crystal	case	theory	result
single nickel solute atom on a substitutional site 2.3 Å below the (10-11) surface of ruthenium	-	rev-vdW-DF2	Ni height above the topmost atoms of the clean surface -2.32 Å; Ni off-centering distance 0.05 Å; closest nickel–ruthenium contact distance 2.53 Å; Bader charge on Ni 0.04 e; largest atomic displacement in the host lattice 0.05 Å
Ni-for-N substitution at one site 2.1 Å below the TiN(100) surface	-	rev-vdW-DF2	Ni height above the topmost atoms of the clean surface -1.95 Å; Ni off-centering distance 0.20 Å; closest nickel–titanium contact distance 2.18 Å; Bader charge on Ni -1.18 e; largest atomic displacement in the host lattice 0.41 Å
Ni-substituted C54-TiSi2(131) (one Ti site, 4.6 Å below the Si/Ti-terminated surface)	unit cell with a < b < c	rev-vdW-DF2	Ni height above the topmost atoms of the clean surface -4.63 Å; Ni off-centering distance 0.04 Å; closest nickel–silicon contact distance 2.48 Å; Bader charge on Ni -0.21 e; largest atomic displacement in the host lattice 0.20 Å
single nickel solute atom on a substitutional site 5.2 Å below the (111) surface of molybdenum	-	rev-vdW-DF2	Ni height above the topmost atoms of the clean surface -5.26 Å; Ni off-centering distance 0.06 Å; closest nickel–molybdenum contact distance 2.58 Å; Bader charge on Ni -0.43 e; largest atomic displacement in the host lattice 0.07 Å
Ni in place of one N atom 4.8 Å below the N-terminated ε-TaN(10-11) surface	-	rev-vdW-DF2	Ni height above the topmost atoms of the clean surface -4.67 Å; Ni off-centering distance 0.33 Å; closest nickel–tantalum contact distance 2.18 Å; Bader charge on Ni -0.95 e; largest atomic displacement in the host lattice 0.34 Å